Calculated properties

Calculations on Heusler Ni2ZrGa in Fm-3m with PBE yield a bulk modulus of 152 GPa.

Calculations on Fe4Sb3S5 in P1 with PBE yield a bulk modulus of 120 GPa.

With r²SCAN, we obtain for Na2RbBO3 in Pmmn a bulk modulus of 54 GPa.

With PBE, we obtain for CrB-type GaNd a bulk modulus of 55 GPa.